First-principles data

gaseous ZnMe2(thf), name: dimethyl(tetrahydrofuran)zinc
functional: binary-encounter-Bethe (BEB) theory on Hartree-Fock orbitals with an ωB97M-V threshold
remark: not checked against measurements
70 eV total electron ionisation (EI) cross-section: 19.9 Å²
100 eV total electron ionisation (EI) cross-section: 19.7 Å²
200 eV total electron ionisation (EI) cross-section: 16.1 Å²
500 eV total electron ionisation (EI) cross-section: 9.85 Å²
1000 eV total electron ionisation (EI) cross-section: 6.12 Å²

gaseous HfPhCl3, name: trichloro(phenyl)hafnium
functional: binary-encounter-Bethe (BEB) theory on Hartree-Fock orbitals with an ωB97M-V threshold
remark: not checked against measurements; Hartree-Fock's electronic state may differ from DFT's
70 eV total electron ionisation (EI) cross-section: 24.5 Å²
100 eV total electron ionisation (EI) cross-section: 23.7 Å²
200 eV total electron ionisation (EI) cross-section: 18.7 Å²
500 eV total electron ionisation (EI) cross-section: 10.9 Å²
1000 eV total electron ionisation (EI) cross-section: 6.59 Å²

gaseous SiH3(NEt2), name: (diethylamino)silane
functional: binary-encounter-Bethe (BEB) theory on Hartree-Fock orbitals with an ωB97M-V threshold
remark: not checked against measurements
70 eV total electron ionisation (EI) cross-section: 16.9 Å²
100 eV total electron ionisation (EI) cross-section: 16.4 Å²
200 eV total electron ionisation (EI) cross-section: 12.9 Å²
500 eV total electron ionisation (EI) cross-section: 7.48 Å²
1000 eV total electron ionisation (EI) cross-section: 4.51 Å²

gaseous PH2(vinyl), name: vinylphosphine
functional: binary-encounter-Bethe (BEB) theory on Hartree-Fock orbitals with an ωB97M-V threshold
remark: not checked against measurements
70 eV total electron ionisation (EI) cross-section: 9.14 Å²
100 eV total electron ionisation (EI) cross-section: 8.67 Å²
200 eV total electron ionisation (EI) cross-section: 6.63 Å²
500 eV total electron ionisation (EI) cross-section: 3.77 Å²
1000 eV total electron ionisation (EI) cross-section: 2.26 Å²

gaseous SnHI2, name: hydridodiiodotin
functional: binary-encounter-Bethe (BEB) theory on Hartree-Fock orbitals with an ωB97M-V threshold
remark: not checked against measurements
70 eV total electron ionisation (EI) cross-section: 14.5 Å²
100 eV total electron ionisation (EI) cross-section: 13.1 Å²
200 eV total electron ionisation (EI) cross-section: 9.37 Å²
500 eV total electron ionisation (EI) cross-section: 5.07 Å²
1000 eV total electron ionisation (EI) cross-section: 2.97 Å²

gaseous HfCl3(NEt2), name: trichloro(diethylamido)hafnium
functional: binary-encounter-Bethe (BEB) theory on Hartree-Fock orbitals with an ωB97M-V threshold
remark: not checked against measurements; Hartree-Fock's electronic state may differ from DFT's
70 eV total electron ionisation (EI) cross-section: 24.6 Å²
100 eV total electron ionisation (EI) cross-section: 24.0 Å²
200 eV total electron ionisation (EI) cross-section: 19.0 Å²
500 eV total electron ionisation (EI) cross-section: 11.1 Å²
1000 eV total electron ionisation (EI) cross-section: 6.73 Å²

gaseous Hf(NHMe)4, name: tetrakis(methylamido)hafnium
functional: binary-encounter-Bethe (BEB) theory on Hartree-Fock orbitals with an ωB97M-V threshold
remark: not checked against measurements; Hartree-Fock's electronic state may differ from DFT's
70 eV total electron ionisation (EI) cross-section: 25.6 Å²
100 eV total electron ionisation (EI) cross-section: 25.0 Å²
200 eV total electron ionisation (EI) cross-section: 20.0 Å²
500 eV total electron ionisation (EI) cross-section: 11.8 Å²
1000 eV total electron ionisation (EI) cross-section: 7.15 Å²

gaseous AsI3, name: arsenic triiodide
functional: binary-encounter-Bethe (BEB) theory on Hartree-Fock orbitals with an ωB97M-V threshold
remark: not checked against measurements
70 eV total electron ionisation (EI) cross-section: 18.8 Å²
100 eV total electron ionisation (EI) cross-section: 17.1 Å²
200 eV total electron ionisation (EI) cross-section: 12.3 Å²
500 eV total electron ionisation (EI) cross-section: 6.67 Å²
1000 eV total electron ionisation (EI) cross-section: 3.92 Å²

gaseous HfCl3(NHtBu), name: (tert-butylamido)trichlorohafnium
functional: binary-encounter-Bethe (BEB) theory on Hartree-Fock orbitals with an ωB97M-V threshold
remark: not checked against measurements; Hartree-Fock's electronic state may differ from DFT's
70 eV total electron ionisation (EI) cross-section: 24.6 Å²
100 eV total electron ionisation (EI) cross-section: 24.0 Å²
200 eV total electron ionisation (EI) cross-section: 19.0 Å²
500 eV total electron ionisation (EI) cross-section: 11.1 Å²
1000 eV total electron ionisation (EI) cross-section: 6.73 Å²

gaseous SiCl2Br, name: bromodichlorosilyl radical
functional: binary-encounter-Bethe (BEB) theory on Hartree-Fock orbitals with an ωB97M-V threshold
remark: not checked against measurements
70 eV total electron ionisation (EI) cross-section: 12.6 Å²
100 eV total electron ionisation (EI) cross-section: 11.9 Å²
200 eV total electron ionisation (EI) cross-section: 9.06 Å²
500 eV total electron ionisation (EI) cross-section: 5.12 Å²
1000 eV total electron ionisation (EI) cross-section: 3.05 Å²

gaseous acnac, name: the neutral radical of the 4-methylamino-3-penten-2-onato ligand
functional: binary-encounter-Bethe (BEB) theory on Hartree-Fock orbitals with an ωB97M-V threshold
remark: not checked against measurements
70 eV total electron ionisation (EI) cross-section: 16.4 Å²
100 eV total electron ionisation (EI) cross-section: 16.3 Å²
200 eV total electron ionisation (EI) cross-section: 13.3 Å²
500 eV total electron ionisation (EI) cross-section: 7.97 Å²
1000 eV total electron ionisation (EI) cross-section: 4.87 Å²

gaseous Ge(OMe)2, name: dimethoxogermanium
functional: binary-encounter-Bethe (BEB) theory on Hartree-Fock orbitals with an ωB97M-V threshold
remark: not checked against measurements
70 eV total electron ionisation (EI) cross-section: 11.5 Å²
100 eV total electron ionisation (EI) cross-section: 11.4 Å²
200 eV total electron ionisation (EI) cross-section: 9.28 Å²
500 eV total electron ionisation (EI) cross-section: 5.55 Å²
1000 eV total electron ionisation (EI) cross-section: 3.38 Å²

gaseous SiCl2(NMe2)2, name: dichlorobis(dimethylamino)silane
functional: binary-encounter-Bethe (BEB) theory on Hartree-Fock orbitals with an ωB97M-V threshold
remark: not checked against measurements
70 eV total electron ionisation (EI) cross-section: 23.9 Å²
100 eV total electron ionisation (EI) cross-section: 23.2 Å²
200 eV total electron ionisation (EI) cross-section: 18.4 Å²
500 eV total electron ionisation (EI) cross-section: 10.7 Å²
1000 eV total electron ionisation (EI) cross-section: 6.47 Å²

gaseous Ta(NH2)5, name: pentaamidotantalum
functional: binary-encounter-Bethe (BEB) theory on Hartree-Fock orbitals with an ωB97M-V threshold
remark: not checked against measurements; Hartree-Fock's electronic state may differ from DFT's
70 eV total electron ionisation (EI) cross-section: 17.6 Å²
100 eV total electron ionisation (EI) cross-section: 17.3 Å²
200 eV total electron ionisation (EI) cross-section: 14.0 Å²
500 eV total electron ionisation (EI) cross-section: 8.32 Å²
1000 eV total electron ionisation (EI) cross-section: 5.08 Å²

gaseous TiH2F, name: fluorodihydridotitanium
functional: binary-encounter-Bethe (BEB) theory on Hartree-Fock orbitals with an ωB97M-V threshold
remark: not checked against measurements; Hartree-Fock's electronic state may differ from DFT's; an electronic state is unsure
70 eV total electron ionisation (EI) cross-section: 5.27 Å²
100 eV total electron ionisation (EI) cross-section: 5.25 Å²
200 eV total electron ionisation (EI) cross-section: 4.39 Å²
500 eV total electron ionisation (EI) cross-section: 2.73 Å²
1000 eV total electron ionisation (EI) cross-section: 1.70 Å²

gaseous GeHFCl, name: chlorofluorogermyl radical
functional: binary-encounter-Bethe (BEB) theory on Hartree-Fock orbitals with an ωB97M-V threshold
remark: not checked against measurements
70 eV total electron ionisation (EI) cross-section: 7.18 Å²
100 eV total electron ionisation (EI) cross-section: 7.04 Å²
200 eV total electron ionisation (EI) cross-section: 5.65 Å²
500 eV total electron ionisation (EI) cross-section: 3.35 Å²
1000 eV total electron ionisation (EI) cross-section: 2.04 Å²

gaseous Ta(NtBu)F3, name: (tert-butylimido)trifluorotantalum
functional: binary-encounter-Bethe (BEB) theory on Hartree-Fock orbitals with an ωB97M-V threshold
remark: not checked against measurements; Hartree-Fock's electronic state may differ from DFT's
70 eV total electron ionisation (EI) cross-section: 17.9 Å²
100 eV total electron ionisation (EI) cross-section: 18.1 Å²
200 eV total electron ionisation (EI) cross-section: 15.3 Å²
500 eV total electron ionisation (EI) cross-section: 9.44 Å²
1000 eV total electron ionisation (EI) cross-section: 5.85 Å²

gaseous pyridazine
functional: binary-encounter-Bethe (BEB) theory on Hartree-Fock orbitals with an ωB97M-V threshold
remark: not checked against measurements
70 eV total electron ionisation (EI) cross-section: 11.2 Å²
100 eV total electron ionisation (EI) cross-section: 11.1 Å²
200 eV total electron ionisation (EI) cross-section: 8.99 Å²
500 eV total electron ionisation (EI) cross-section: 5.37 Å²
1000 eV total electron ionisation (EI) cross-section: 3.28 Å²

gaseous AsH2(SMe), name: (methanethiolato)arsine
functional: binary-encounter-Bethe (BEB) theory on Hartree-Fock orbitals with an ωB97M-V threshold
remark: not checked against measurements
70 eV total electron ionisation (EI) cross-section: 11.4 Å²
100 eV total electron ionisation (EI) cross-section: 10.7 Å²
200 eV total electron ionisation (EI) cross-section: 7.98 Å²
500 eV total electron ionisation (EI) cross-section: 4.47 Å²
1000 eV total electron ionisation (EI) cross-section: 2.66 Å²

gaseous SiF2(OEt), name: ethoxodifluorosilicon
functional: binary-encounter-Bethe (BEB) theory on Hartree-Fock orbitals with an ωB97M-V threshold
remark: not checked against measurements
70 eV total electron ionisation (EI) cross-section: 10.2 Å²
100 eV total electron ionisation (EI) cross-section: 10.4 Å²
200 eV total electron ionisation (EI) cross-section: 8.93 Å²
500 eV total electron ionisation (EI) cross-section: 5.57 Å²
1000 eV total electron ionisation (EI) cross-section: 3.47 Å²

gaseous WOF, name: fluorooxotungsten
functional: binary-encounter-Bethe (BEB) theory on Hartree-Fock orbitals with an ωB97M-V threshold
remark: not checked against measurements; Hartree-Fock's electronic state may differ from DFT's
70 eV total electron ionisation (EI) cross-section: 6.48 Å²
100 eV total electron ionisation (EI) cross-section: 6.60 Å²
200 eV total electron ionisation (EI) cross-section: 5.68 Å²
500 eV total electron ionisation (EI) cross-section: 3.58 Å²
1000 eV total electron ionisation (EI) cross-section: 2.24 Å²

gaseous ZnEt(OiPr), name: ethyl(isopropoxo)zinc
functional: binary-encounter-Bethe (BEB) theory on Hartree-Fock orbitals with an ωB97M-V threshold
remark: not checked against measurements
70 eV total electron ionisation (EI) cross-section: 17.4 Å²
100 eV total electron ionisation (EI) cross-section: 17.3 Å²
200 eV total electron ionisation (EI) cross-section: 14.3 Å²
500 eV total electron ionisation (EI) cross-section: 8.78 Å²
1000 eV total electron ionisation (EI) cross-section: 5.47 Å²

gaseous GeMe3(OiPr), name: isopropoxytrimethylgermane
functional: binary-encounter-Bethe (BEB) theory on Hartree-Fock orbitals with an ωB97M-V threshold
remark: not checked against measurements
70 eV total electron ionisation (EI) cross-section: 21.2 Å²
100 eV total electron ionisation (EI) cross-section: 20.8 Å²
200 eV total electron ionisation (EI) cross-section: 16.5 Å²
500 eV total electron ionisation (EI) cross-section: 9.66 Å²
1000 eV total electron ionisation (EI) cross-section: 5.85 Å²

gaseous SnCl2(OiPr), name: dichloro(isopropoxo)tin
functional: binary-encounter-Bethe (BEB) theory on Hartree-Fock orbitals with an ωB97M-V threshold
remark: not checked against measurements
70 eV total electron ionisation (EI) cross-section: 18.3 Å²
100 eV total electron ionisation (EI) cross-section: 17.9 Å²
200 eV total electron ionisation (EI) cross-section: 14.1 Å²
500 eV total electron ionisation (EI) cross-section: 8.22 Å²
1000 eV total electron ionisation (EI) cross-section: 4.97 Å²